DFT results

| Compound | System | Functional | Remark | Result |
|---|---|---|---|---|
| structurally distorted (100)-oriented cubic TaN with a bare surface | surface Ta atom (bonded to 5 N, and to F of the adsorbate; 0.7 Å below the adsorbate-free surface's top heavy atom; one of 4 alike) beside reacted octafluorocyclobutane (split into C4F6 (on Ta) and 2 × F (on Ta)), adsorbed at an areal density of 0.65/nm² | r2SCAN ΔSCF on r2SCAN+rVV10 geometries | its lab check passed, but had no case like this; the thin slab distorts; the surface is metastable, as it has a lower form; the slab is probably too thin, so it may be 0.4 eV off; its calibration, in a metal, may not carry over; other products may be lower | Ta 4f7/2 core-level binding energy relative to EF (calibrated against one experimental peak) 24.10 eV |
| clean Ta(110) | surface Ta atom (bonded to 10 Ta, and to C of the adsorbate; 0.1 Å above the adsorbate-free surface's top heavy atom) beside reacted acetic acid (split into C2H3O (on Ta) and OH (on Ta)), adsorbed at an areal density of 0.81/nm² | r2SCAN ΔSCF on r2SCAN+rVV10 geometries | other products may be lower | Ta 4f7/2 core-level binding energy relative to EF (calibrated against one experimental peak) 22.18 eV; ΔBE(Ta 4f7/2) vs. the substrate peak 0.61 eV; initial-state Ta 4f7/2 chemical shift referenced to the substrate signal 0.69 eV; Ta 4f7/2 core-level shift from the substrate line (final-state part only) -0.08 eV |